{"formula": "PbSiC2", "sg": "P-4m2", "case": "neutral Si vacancy, 32-atom cell, from the pure elements", "xc": "GGA-PBE", "formation energy E_f [eV]": 7.00}
{"formula": "SiGe", "sg": "P1, triclinic", "case": "v_{Si}^0 (site 3 of 4), 32-atom supercell, Ge-rich conditions", "xc": "MACE-MPA-0 (machine-learned potential)", "formation energy E_f [eV]": 1.77}
{"formula": "NbVO4", "sg": "I41md, tetragonal", "case": "W_{Nb}, 25% W substitution", "xc": "r²SCAN", "average DOS within approximately ±0.4 eV of the Fermi level [states/eV per atom]": 0.239, "spin polarisation of the electronic states near the Fermi level [%]": 92.34, "net spin magnetic moment per cell [Bohr magnetons]": 9, "max. atomic spin moment ms [Bohr magnetons]": 1.607}
{"formula": "Si6CGe5", "sg": "P3m1", "xc": "GGA-PBE", "average DOS within approximately ±0.4 eV of the Fermi level [states/eV per atom]": 0.081}
{"formula": "lithium metavanadate", "sg": "R-3, rhombohedral", "case": "Pb_{Li}, 12.5% Pb substitution", "xc": "GGA-PBE", "calculated energy separation between the highest filled and lowest empty states [eV]": 0.442}
{"formula": "germanium dioxide", "sg": "P43212, tetragonal", "case": "(100) facet, film thickness 5.0 Å", "xc": "GGA-PBEsol", "EA [eV]": 5.00}
{"formula": "AlGa3N2P2", "sg": "Cm, monoclinic", "xc": "GGA-PBEsol", "polycrystalline transverse sound velocity [km/s]": 3.888, "Debye temperature ΘD from the average sound velocity [K]": 519.3}
{"formula": "FeB-type PtY", "sg": "Pnma, orthorhombic", "case": "(001) facet, film thickness 11.0 Å", "xc": "GGA-PBEsol", "WF [eV]": 3.32}
{"formula": "A15 AlV3", "xc": "TPSS", "remark": "doubtful", "average DOS within approximately ±0.4 eV of the Fermi level [states/eV per atom]": 1.394, "spin polarisation of the electronic states near the Fermi level [%]": -6.76}
{"formula": "Cd2SrAs2", "sg": "P-3m1, trigonal", "case": "(10-11) facet, film thickness 10.2 Å", "xc": "PET-OMat-S (machine-learned potential)", "surface energy per unit area [J/m^2]": 0.35}
{"formula": "VTi2N3", "sg": "I4/mmm, tetragonal", "case": "(001) facet, film thickness 18.8 Å", "xc": "r²SCAN", "WF [eV]": 3.03}
{"formula": "MgHgS2", "sg": "R3m", "case": "Tl substituting for Hg, under +1.5% of biaxial strain in the (0001) plane ({111} on the underlying cubic axes), 1 in 7", "xc": "PET-OMAD-S (machine-learned potential)", "substitution energy E_sub [eV]": 0.39}